Computed values

Crystal	Method	Remark	Segregation energy from its most stable site in bulk Cu (negative if bound) [eV]
Ni diffusion along the Σ5 (001) twist grain boundary in fcc Cu	DFT (r2SCAN)	this method missed its lab check; may depend on the cell's width	0.01